GGA-PBEsol run on GaO3Sc (R-3) finished: magnetization M = 0.00 Bohr magnetons per atom
r²SCAN run on ordered W0.5Mo0.5B (I41md), (001) facet finished: surface energy = 2.82 J m-2
r²SCAN run on AuScW2O8 (C2/c) finished: volumetric mass density = 8.10 g/cm^3, formation energy with respect to competing phases = 68 meV atom⁻¹, crystal binding energy relative to isolated atoms = 6.15 eV atom⁻¹
r²SCAN+rVV10 run on NaSr2BiTe (P4/nmm) finished: magnetization M = 0.00 Bohr magnetons per atom
r²SCAN run on Fe2Al2Ge (C2/m), (20-1) surface finished: E_vac − EF = 4.44 eV
r²SCAN+rVV10 run on Cd12Hg5S12Se6Sn (Cm) finished: mean atomic volume = 26.6 Å³ per atom
HSE run on ordered BSe0.5S0.5 (R3m) finished: magnetization M = 0.00 Bohr magnetons per atom
r²SCAN run on B4Nb2Ti (Immm) finished: volumetric mass density = 6.45 g/cm^3, formation energy with respect to competing phases = 18 meV atom⁻¹, crystal binding energy relative to isolated atoms = 6.99 eV atom⁻¹, total density of states (TDOS) at EF = 0.18 per eV per atom
RPBE run on half-Heusler ZrCoSb (F-43m), (110) surface finished: RPBE-calculated hydrogen adsorption energy ΔE_H* = -0.87 eV
r²SCAN+rVV10 run on Mg2SbCl (I-42d) finished: volumetric mass density = 2.91 g/cm^3, formation energy with respect to competing phases = 224 meV atom⁻¹, crystal binding energy relative to isolated atoms = 2.85 eV atom⁻¹
r²SCAN run on F18Ga3K4Li3Tl2 (Immm) finished: modulus of elasticity in shear = 25 GPa, E = 64 GPa
r²SCAN run on KO6Rh3 (P-6m2), (0001) facet finished: surface energy = 0.18 J m-2